Simulation summary

We ran PET-OMAD-S (machine-learned potential) on rhombohedral HfVN2 (space group R-3m) and found that its energy of formation is -1.5 eV/atom.

We ran LDA on VNiF (space group R3m) (-2.25% biaxial strain in the (0001) plane) and found that its density of states within about 0.2 eV of the Fermi level is 0.934 states/eV per atom and its mean Fermi velocity is 2.687 10⁵ m/s.

We ran MACE-MPA-0 (machine-learned potential) on HfZrTiO6 (space group P3m1) and found that its lowest optical phonon at the zone centre (negative if imaginary) is -90.13 cm⁻¹.

We ran r²SCAN on hexagonal NbSiC2 (space group P63mc) and found that its density of states within about 0.4 eV of the Fermi level is 0.325 states/eV per atom.

When cubic MoNi2Sn (space group Fm-3m) is calculated with GGA-PBE, the net moment is 0.3 μB/atom.

When rhombohedral La2PbTiO6 (space group R-3) is calculated with GGA-PBEsol, the static permittivity is 77.

When γ′-NbCo3 (-3% (001) biaxial strain) is calculated with GGA-PBE, the density of states within about 0.2 eV of the Fermi level is 1.052 states/eV per atom, the mean Fermi velocity is 2.532 10⁵ m/s, the energy relative to the unstrained cell is 28.20 meV/atom and the mean in-plane stress, positive in tension is -12.82 GPa.

We ran PBE+D3(BJ) on WMoS2Se2 (space group P-6m2) (+1% uniaxial strain along [1-100]) and found that its hole mass (harmonic mean over directions) is 0.731 m_e, its energy relative to the unstrained cell is 1.087 meV/atom and its uniaxial stress, positive in tension is 2.019 GPa.

We ran r²SCAN on TaNb2N3 (space group R32) and found that its lattice constant a is 5.107 Å, its lattice constant c is 8.642 Å, its density is 10.43 g/cm³ and its mean distance to the nearest neighbour is 2.225 Å.

We ran r²SCAN+rVV10 on TiNbSiGe (space group Pmm2) (-2% biaxial strain in the (001) plane) and found that its density of states within about 0.2 eV of the Fermi level is 0.470 states/eV per atom.

When tetragonal B2PAs (space group P-4m2) is calculated with GFN1-xTB (tight binding), the volume is 13 Å³/atom.

We ran GGA-PBE on trigonal Ga5AlAs6 (space group P3m1) and found that its computed smallest direct gap is 0.317 eV.

When hexagonal Ti3C2Sn (space group P63/mmc) (using the Ti3C2Ge cell parameters) is calculated with GGA-PBE, the computed band gap is 0.0 eV.

When tetragonal YAgOS (space group I-4m2) (at 4 GPa) is calculated with GGA-PBE (remark: doubtful: the gap is so narrow that the bands may be crossed or inverted), the computed band gap is 0.1 eV.

We ran LDA on orthorhombic Fe2CoNi (space group Pmmm) (-2% (001) biaxial strain) and found that its net moment is 1.1 μB/atom.

When trigonal BiAuPdSn (space group P3m1) is calculated with GGA-PBEsol, the energy of formation is -0.3 eV/atom.